Computed values

r²SCAN+rVV10 on rev-vdW-DF2 geometries run on uncoated rutile-phase GeO2(110), ordered monolayer of the sulfonic acid C18H38O3S (R-SO3H → RSO3* + H*, R = octadecyl, H* on a surface anion) (remark: not checked against measurements; sensitive to the slab's thickness; a small difference, which magnifies errors; at one density or more, not every molecule is bonded to the surface; at one density or more, protons moved, so the layer isn't quite the equation's product) finished: incremental reaction energy per added molecule (3.74 → 4.20 nm⁻², negative if exothermic) = -2.1 eV
r²SCAN+rVV10 on rev-vdW-DF2 geometries run on bare Co(0001), ordered monolayer of the phosphonic acid C11H26NO3P (R-PO(OH)2 → RPO3H* + ½ H2, R = 11-aminoundecyl) (remark: not checked against measurements; a small difference, which magnifies errors) finished: incremental reaction energy per added molecule (3.17 → 3.81 nm⁻², negative if exothermic) = -3.2 eV, incremental reaction energy per added molecule (3.81 → 4.76 nm⁻², negative if exothermic) = -2.5 eV
rev-vdW-DF2 run on bare monoclinic ZrO2(-111), ordered monolayer of the phosphonic acid C11H26NO3P (R-PO(OH)2 → RPO3H* + H*, R = 11-aminoundecyl, H* on a surface anion) (remark: not checked against measurements; a small difference, which magnifies errors; at one density or more, a proton has passed between the heads, so the equation gives their average form; at one density or more, protons moved, so the layer isn't quite the equation's product) finished: incremental reaction energy per added molecule (2.25 → 4.51 nm⁻², negative if exothermic) = -2.7 eV
optB88-vdW on rev-vdW-DF2 geometries run on pristine Ru(10-10), ordered monolayer of the thiol C8H18S (R-SH → RS* + ½ H2, R = octyl) (remark: not checked against measurements; a small difference, which magnifies errors) finished: incremental reaction energy per added molecule (3.49 → 4.36 nm⁻², negative if exothermic) = -3.3 eV